Calculations on interstitial Si in diamond cubic Si in Fd-3m (charge -1, spin 1/2, about C2v symmetry, nucleus: Si with 5 Si at 2.35 to 2.46 Å, 2.46 Å from the atom with the most spin, mean of 2 alike) with HSE06 hybrid DFT (remark: probably depends on the cell's size; sensitive to the k-mesh; the isotropic part lacks core polarization) yield a ²⁹Si isotropic hyperfine coupling constant of 22.9 MHz and a silicon-29 dipolar hyperfine coupling constant (A∥ − A_iso)/2 of 0.66 MHz.